Formula  Symmetry  System  Functional  Work function Φ [eV]
Sr6Pd2Au  P-31m  (0001) surface, ending in 3 Sr over 2 Pd  r2SCAN  2.65
Au$_{2}$InGa$_{2}$(0001) surface  P6$_{3}$/mmc, #194  top layer Ga, then Au  r2SCAN  4.11
Ba$_{2}$Ru$_{7}$O$_{18}$(011) surface  P$\bar{1}$, #2  top layer O (out of 3 O), then O, Ru, 2 O (out of 3 O) and Ru  r2SCAN  5.25
cubic Laves phase ScAl$_{2}$(111) surface  -  top layer 3 Al, then Sc  r2SCAN  4.37
In$_{3}$S$_{4}$(311) surface  Fd$\bar{3}$m, #227  top layer half a layer of In, then 3 S  r2SCAN  4.47
NiCoCr$_{4}$S$_{8}$(100) surface  F$\bar{4}$3m, #216  top layer Cr$_{2}$S$_{4}$, then Co, Cr$_{2}$S$_{4}$ and Ni  r2SCAN  5.82
ZrTi$_{4}$N(100) surface  C2/c, #15  top layer Zr, then Ti  r2SCAN  3.38
A15 Ta$_{3}$Au(100) surface  -  top layer half a layer of Ta, then Ta$_{2}$Au  r2SCAN  4.21
CaNiPt(110) surface  Imma, #74  top layer Ca, then NiPt  r2SCAN  2.61
LaCr$_{4}$Al$_{8}$(101) surface  I4/mmm, #139  top layer Al, then Al and Cr$_{2}$Al$_{2}$  r2SCAN  4.40
Sc$_{3}$RhC$_{4}$(010) surface  C2/m, #12  top layer Sc, then 2 C  r2SCAN  2.00
BaMgZn$_{2}$Al(001) surface  I$\bar{4}$m2, #119  top layer Ba, then Zn  r2SCAN  2.27
LuCuSi  P63/mmc  (10-12) surface, ending in CuSi over 2 Lu  r2SCAN  3.39
MgCu2-type BaPd$_{2}$(110) surface  -  top layer half a layer of Pd, then BaPd  r2SCAN  2.97
Sc$_{2}$Si$_{9}$B$_{36}$C(20$\bar{1}$) surface  Cm, #8  top layer Si$_{3}$B$_{3}$C, then Si  r2SCAN  4.34
LaVOSe2  C2/m  (100) surface, ending in half a plane of Se over O  r2SCAN  4.68
Sr2PdZn  R3m  (0001) surface, ending in Sr over PdZn  r2SCAN+rVV10  2.72
SrPd$_{2}$GaAl(001) surface  P4/nmm, #129  top layer half a layer of Sr, then Pd  r2SCAN  2.61
W$_{2}$Ga$_{5}$(100) surface  P4/mbm, #127  top layer half a layer of Ga, then Ga and W  r2SCAN  4.73
Zr$_{6}$Ru$_{7}$Al$_{16}$(110) surface  Fm$\bar{3}$m, #225  top layer half a layer of Al, then Zr$_{2}$Ru$_{3}$Al$_{8}$  r2SCAN  4.32
Ca$_{3}$Bi$_{2}$O(021) surface  Cmcm, #63  top layer Bi, then Ca  r2SCAN+rVV10  3.94
Ir3Ge7  Im-3m  (110) surface, ending in IrGe over Ge  r2SCAN  4.74
ZrMnIr(101) surface  Imma, #74  top layer Zr, then Mn  r2SCAN  3.96
Fe$_{2}$Al(10$\bar{1}$0) surface  P$\bar{3}$m1, #164  top layer Al, then Fe  r2SCAN  4.41